{"formula": "ordered MoS1.5Se0.5", "sg": "P3m1, No. 156", "xc": "GW (G₀W₀@PBEsol)", "computed minimum direct band gap [eV]": 1.748}
{"formula": "Sc2Ga2AlN5", "sg": "I4mm, No. 107", "xc": "mBJ", "computed minimum direct band gap [eV]": 1.365}
{"formula": "cubic K3Sb", "sg": "Fm-3m", "case": "at 4 GPa", "xc": "HSE06@PBE", "computed minimum direct band gap [eV]": 2.688, "observed": "K3Sb (cubic, Fm-3m): band gap 1.4 eV (p-type photocathode)"}
{"formula": "ordered Sn0.5Si0.5O2", "sg": "Cmmm, No. 65", "xc": "HSEsol", "computed minimum direct band gap [eV]": 4.007}